Calculated properties

rev-vdW-DF2 gives the band of the Hf-F stretch of F bonded to two Hf (mixed with the antisymmetric Hf-F stretch of F bonded to three Hf; skeletal bend at Hf bonded to five F and three O; 6 modes per cell) on fluorinated monoclinic HfO2(-111), with 18.3 F per nm² (slab model with a cell area of 1.3 nm²) (remark: such values missed their lab check in r2SCAN+rVV10; less sure, as it couples to atoms that were held) an intensity-weighted mean harmonic frequency of 534 cm^-1.
r²SCAN+rVV10 gives the band of the O-H stretch of weakly hydrogen-bonded OH bonded to Si (the higher in wavenumber of 2 such; 2 modes per cell) at the reacting site after the step O-H* + HfBr4 → O-HfBr3* + HBr on α-cristobalite SiO2(101) with 4.9 single silanols per nm² (1.6 nm² cell) (remark: such values missed their lab check in r2SCAN+rVV10; the product may have lower forms) an intensity-weighted mean harmonic frequency of 3769 cm^-1 and a harmonic frequency with H replaced by D of 2745 cm^-1.
PBEsol predicts that the band of the umbrella of GeH3 bonded to Si (one mode per cell) at the reacting site after the step GeH4(g) → GeH3* + H* (at two bonded surface atoms (bare Si and bare Si)) on otherwise H-passivated (110) surface of Si (slab model with a cell area of 1.3 nm²) (remark: the product may have lower forms) has a wave number (harmonic) of 739 cm^-1.
HSE06 at r²SCAN's lattice predicts that C on Si's site next to interstitial O in β-Si3N4 (space group P63/m) (charge -2, C1 symmetry, local vibrational mode: the highest of 2 found about its light atoms, shared by the defect's O and C) (remark: further local modes may be missing) has a wave number within the harmonic approximation of 1704 cm^-1.
PBEsol predicts that the band of the antisymmetric Hf-Cl stretch of Cl bonded to Hf (mixed with the skeletal bend at In bonded to six O; antisymmetric In-O stretch of OH bonded to three In; the lower in wavenumber of 2 such; one mode per cell) at the reacting site after the step O-H* + HfCl4 → O-HfCl3* + HCl on hydroxylated bixbyite In2O3(111), with 3.4 bridging OH per nm² (1.8 nm² cell) (remark: such values missed their lab check in r2SCAN+rVV10; the product may have lower forms; less sure, as it couples to atoms that were held) has a wave number (harmonic) of 293 cm^-1.
r2SCAN gives N on Ge's site next to Si on Ge's site in diamond-cubic Ge (space group Fd-3m) (at the measured lattice, charge 0, Cs symmetry, local vibrational mode: the highest of 5, shared by the defect's Si and N) a wave number within the harmonic approximation of 668 cm^-1, a harmonic vibrational frequency (64-site supercell, single k-point) of 666 cm^-1, a harmonic wavenumber after ¹⁴N → ¹⁵N isotopic substitution at the defect N atom of 651 cm^-1 and a harmonic vibrational frequency with silicon-30 substituted for the defect's silicon-28 atom of 663 cm^-1.
RPBE at r²SCAN's lattice gives C on Si's site next to Ti on Si's site in 4H-SiC (space group P63mc) (4H polytype, charge 0, C1 symmetry, local vibrational mode: the highest of 5 found about its light atoms, mostly of atoms other than the defect's C, in a phonon gap) (remark: its lab check passed, but had no case like this; the defect has a further local mode, which wasn't calculated) a wave number within the harmonic approximation of 720 cm^-1.
PBEsol gives the band of the torsion of OH bonded to Al (mixed with the torsion of OH2 bonded to Al; one mode per cell) on AlN(0001), with OH on three in four of the top Al atoms and H2O on the rest (1.0 nm² cell) (remark: the slab has an unscreened polarization field) a wave number (harmonic) of 658 cm^-1.